Calculated properties

Crystal & Symmetry & Functional & Result \\
\hline
Co16Ta6Si7 G phase & - & GGA-PBE & maximum local spin moment 0.000 μ_B \\
H3AlS3 & P212121 & MACE-MPA-0 (machine-learned potential) & E_form -0.5 eV per atom \\